{"compound": "LaPd4Zn2Al", "space_group": "No. 166", "method": "r²SCAN", "Im ε_inter at ħω = 3 eV": 7.8, "Im ε_inter at ħω = 5 eV": 5.8}
{"compound": "MnS3O9", "space_group": "No. 9", "method": "r2SCAN+U", "magnetic moment per atom [μB per atom]": 0.0}
{"compound": "LaIr2Al9", "space_group": "No. 141", "method": "r²SCAN", "optical dielectric constant (real part, 633 nm)": 0.44, "optical dielectric constant (imaginary part, 633 nm)": 27}
{"compound": "Rb2MnVS4", "space_group": "No. 70", "method": "r2SCAN+rVV10", "electric field gradient (EFG) Vzz at rubidium nuclei [×10²¹ V/m²]": -3.40, "ηQ(Rb)": 0.90, "absolute value of the nuclear quadrupole coupling constant of rubidium [MHz]": 11.0, "highest ν_NQR(Rb) [MHz]": 6.19, "electric field gradient (EFG) Vzz at manganese nuclei [×10²¹ V/m²]": -4.15, "ηQ(Mn)": 0.24}
{"compound": "KNa3(SeO3)2", "space_group": "No. 147", "method": "HSE06", "theoretical VBM–CBM gap [eV]": 5.5}
{"compound": "SrFe2Ga9", "space_group": "No. 191", "method": "r²SCAN", "average Sr Bader charge [e]": 1.39, "average Fe Bader charge [e]": -0.40, "average Ga Bader charge [e]": -0.07}
{"compound": "Sc3Zn", "space_group": "No. 71", "method": "r²SCAN", "optical dielectric constant (real part, 633 nm)": -0.58, "optical dielectric constant (imaginary part, 633 nm)": 16}
{"compound": "Heusler Co2TaGa", "method": "r²SCAN", "Im ε_inter at ħω = 3 eV": 30, "Im ε_inter at ħω = 5 eV": 13}
{"compound": "TlPuO(AsO4)", "space_group": "No. 15", "method": "r²SCAN", "theoretical VBM–CBM gap [eV]": 0.9}
{"compound": "Eu4Mg3H14", "space_group": "No. 189", "method": "r²SCAN", "shear elastic modulus [GPa]": 31.6, "elastic modulus [GPa]": 77.3, "ν": 0.22, "D_calc [g/cm^3]": 4.63, "bulk modulus under hydrostatic loading [GPa]": 46.3, "universal anisotropy index (5G_V/GR + KV/KR − 6)": 0.20}
{"compound": "Pd6AuIn", "space_group": "No. 12", "method": "r²SCAN", "C44 [GPa]": 68.7, "C55 [GPa]": 42.8, "C66 [GPa]": 68.8, "C15 [GPa]": -22.7, "C25 [GPa]": 2.4, "C35 [GPa]": 22.4}
{"compound": "La2PdSi", "space_group": "No. 38", "method": "r²SCAN", "remark": "metallic, and in good metals electrons carry most of the heat", "bulk/shear modulus ratio": 2.83, "vl [km s⁻¹]": 3.60, "shear sound velocity [km s⁻¹]": 1.77, "mean acoustic wave velocity [km s⁻¹]": 1.98, "TD [K]": 199, "minimal lattice thermal conductivity (k_min) [W m⁻¹ K⁻¹]": 0.45}